* ZrCl₄ adsorbate on a fluorinated α-Al₂O₃(0001) slab, 15.3 bridging F atoms/nm², non-dissociative adsorption, θ = 0.73 nm⁻²: HSE06-D3//r2SCAN+rVV10 (remark: not checked against measurements) adsorption energy (negative if bound) -0.55 eV
* octafluorocyclobutane adsorbed on 4H-SiC(0001), with one H on each top Si atom, non-dissociative adsorption, θ = 1.02 nm⁻²: ωB97M-V//r2SCAN+rVV10 (remark: not checked against measurements) adsorption energy (negative if bound) -0.30 eV